Simulation summary

Calculations on CuHg2AlTe4 [Pmn21] with r2SCAN yield a shear modulus G of 19 GPa and a Young's modulus of 49 GPa.

With r2SCAN, we obtain for Sr2NbO4 [I4/mmm] a transport spin polarization (negative if minority spins dominate) of 0.00 %, a ħω_p (minimum over directions) of 0.30 eV, a highest Drude plasma frequency along any direction of 3.60 eV, a ρλ figure of merit of 28.3 10⁻¹⁶ Ω m², a resistivity × electron MFP, best axis of 18.9 10⁻¹⁶ Ω m² and a v_F (rms) of 4.61 10⁵ m/s.

With Boltzmann equation in the hybrid HSE06, we obtain for MgMnTe2 [I-42d] (temperature: 300) an average phonon broadening relative to mode frequency at room temperature from the BTE with the HSE06 hybrid functional of 0.99 % and a coherence (tunnelling) conductivity normalised to total κ_L at room temperature (HSE06 + BTE) of 1.72 %.

Calculations on Ga3O3(AsO4) [R3m] with AMSET without the carriers' screening of phonons (r²SCAN's bands fitted to HSE06's, with spin-orbit coupling) yield a POP share of the total electron scattering rate at 900 K (pure crystal) of 97 %, a thermoelectric power factor (PF) anisotropy ratio, best/worst axis, with electron doping optimised for the best axis (AMSET, T = 900 K) of 1.0, an AMSET power factor at 900 K and optimal electron doping along the most favourable axis of 2.3 μW/(cm K²), an electrical conductivity σ calculated with AMSET for 10¹⁹ cm⁻³ electron doping at 900 K of 19 S/cm and a μ_n from AMSET at 900 K and 10¹⁹ electrons/cm³ of 12 cm² V⁻¹ s⁻¹.

With r2SCAN, we obtain for Ag2MgGeS4 [I-4] a lattice contribution to the thermal conductivity along a at room temperature (Boltzmann transport, r2SCAN functional) of 0.70 W/m·K, a r2SCAN lattice thermal conductivity κ_L in the b direction at room temperature from the phonon Boltzmann equation of 0.70 W/m·K, a c-axis lattice thermal conductivity at room temperature from the Boltzmann transport equation with r2SCAN of 0.59 W/m·K, a Λ_50 at room temperature (phonon BTE, r2SCAN) of 6.7 nm, a Tr(κ_L)/3 of the isotopically pure material at room temperature (BTE, r2SCAN functional) of 0.67 W/m·K and a four-phonon scattering rate of heat-carrying phonons normalized to their total rate at room temperature (Boltzmann equation, r2SCAN functional) of 32.0 %.

With derived from AMSET without the carriers' screening of phonons (r²SCAN's bands fitted to HSE06's, with spin-orbit coupling), and from the phonons' Boltzmann equation (r²SCAN+rVV10), we obtain for Bi4CdSe7 [P21/m] (temperature: 900, bands: hse06, carriers: electrons, doping: 19) a figure of merit zT at 900 K and optimal electron doping, with κ_l scaled from its 300 K value of 0.832.

With Boltzmann equation in r²SCAN, we obtain for X1-Lu2SiO5 a relative coherence contribution to the lattice thermal conductivity at room temperature (BTE, r2SCAN) of 10.93 %, a ratio of maximum to minimum directional lattice thermal conductivity at room temperature from the Boltzmann transport equation with the r2SCAN functional of 1.63, a r2SCAN BTE phonon thermal conductivity κ_ph in the direction of poorest heat conduction at room temperature of 2.67 W/m·K, a r2SCAN BTE mode-averaged phonon linewidth normalized by frequency at room temperature of 2.00 % and an isotropic average of the lattice thermal conductivity at room temperature at the r2SCAN level of 3.6 W/m·K. Measurements on Lu2SiO5 (monoclinic C, C2/c) find a thermal conductivity of 5.3 W/(m K) (single crystal).

With PBEsol, we obtain for the (111) surface of V2BC [Cmcm] an E_vac − E_F of 4.52 eV.

With PBEsol, we obtain for V2SnC MAX phase [P63/mmc] a formation energy of -0.42 eV atom⁻¹.

Calculations on Zn2MnPd2O8 [C2/m] with r2SCAN yield a B_0 of 152 GPa.

With r2SCAN, we obtain for Ca2PbO4 [Pbam] a B_0 of 118 GPa.

Calculations on CsAlF4 [P-62m] with r²SCAN+rVV10 yield a magnetic moment of 0.00 μB per atom.

With r2SCAN, we obtain for chalcopyrite CuAlSe2 [I-42d] a theoretical band gap of 1.50 eV. When CuAlSe2 (I-42d) is measured, the band gap is 2.7 eV (chalcopyrite, direct).

With r²SCAN+U, we obtain for Zn2CoTeO6 [C2/c] a B_0 of 132 GPa.

With r2SCAN, we obtain for ordered CdGeAs1.5P0.5 [C2] a r2SCAN electronic dielectric constant of 13.60.

Calculations on Ca5Ge3O11 [P-1] with r²SCANh, of the electrons alone, at long wavelengths yield an optical birefringence of 0.029 and an index of refraction of 1.745.